DFT results

orthorhombic CaPbTi2O6 (Pmm2) was studied in PBEsol, where its V/N equals 12.6 A^3/atom.
Within SevenNet-l3i5 (machine-learned potential), rhombohedral ordered Hf0.5Zr0.5C (R-3m) (under an applied pressure of 10 GPa) is found to have a V/N of 12.4 A^3/atom.